Computed values

- MnZn6Ga6 (C2/m): DFT-PBEsol (remark: doubtful: the cell and its end members may not have kept one structure) mixing enthalpy with respect to Im-3 MnGa12 and Im-3 MnZn12 -3.047 meV per atom